{"compound": "scandium trialuminide", "space_group": "#221", "system": "randomly distributed Zn_Al substitutional defects, 12.0 defects per 100 lattice sites, i.e. 16% of the Al sublattice", "method": "DFT-PBEsol", "root-mean-square displacement of the atoms from their lattice sites [Å]": 0.03, "largest principal strain against the perfect crystal at equal volume (in any cell, uncertain by up to 2 points) [%]": 0.1}